Calculated properties

Crystal	Symmetry	Method	Result
ZnIn2Ga9	P4/mmm	r2SCAN	bare Drude plasma energy 8.51 eV; smallest principal Drude plasma energy ħω_p 5.85 eV; lowest plasmon frequency 13.03 eV; plasmonic figure of merit −ε′/ε″ at 633 nm 1.6; solar absorptance αs (opaque) 12 %; luminous transmittance of a 10 nm thick film 10 %
Yb2Ga	Pnma, #62	r2SCAN	bare Drude plasma energy 1.58 eV; smallest principal Drude plasma energy ħω_p 1.34 eV; lowest plasmon frequency 12.28 eV; solar absorptance αs (opaque) 44 %; luminous transmittance of a 10 nm thick film 24 %; bandwidth of hyperbolic dispersion 0.00 eV
SrPb	Cmcm, #63	r2SCAN	bare Drude plasma energy 2.89 eV; smallest principal Drude plasma energy ħω_p 2.08 eV; lowest plasmon frequency 10.51 eV; solar absorptance αs (opaque) 55 %; luminous transmittance of a 10 nm thick film 23 %; bandwidth of hyperbolic dispersion 0.16 eV
BaAg4Sb3	P4/mmm, #123	r2SCAN+rVV10	bare Drude plasma energy 3.61 eV; lowest plasmon frequency 11.46 eV; solar absorptance αs (opaque) 54 %; luminous transmittance of a 10 nm thick film 31 %; bandwidth of hyperbolic dispersion 0.00 eV; absorptive part ε2 of the interband dielectric function averaged from 800 to 2500 nm 12
Sr2Pd4AgSb3	P-4m2, #115	r2SCAN	bare Drude plasma energy 4.22 eV; smallest principal Drude plasma energy ħω_p 3.42 eV; lowest plasmon frequency 12.14 eV; plasmonic figure of merit −ε′/ε″ at 633 nm 0.27; solar absorptance αs (opaque) 45 %; luminous transmittance of a 10 nm thick film 47 %
Ti6Ga2As	P-62m	r2SCAN	bare Drude plasma energy 2.92 eV; smallest principal Drude plasma energy ħω_p 1.69 eV; lowest plasmon frequency 17.87 eV; plasmonic figure of merit −ε′/ε″ at 633 nm 0.05; solar absorptance αs (opaque) 46 %; luminous transmittance of a 10 nm thick film 31 %
In7Bi	I4/mmm, #139	r2SCAN	bare Drude plasma energy 7.81 eV; smallest principal Drude plasma energy ħω_p 7.10 eV; lowest plasmon frequency 11.16 eV; plasmonic figure of merit −ε′/ε″ at 633 nm 1.9; solar absorptance αs (opaque) 13 %; luminous transmittance of a 10 nm thick film 14 %
Ru2MoGa	Fm-3m, #225	r2SCAN	bare Drude plasma energy 2.54 eV; lowest plasmon frequency 15.83 eV; solar absorptance αs (opaque) 42 %; luminous transmittance of a 10 nm thick film 10 %; absorptive part ε2 of the interband dielectric function averaged from 800 to 2500 nm 28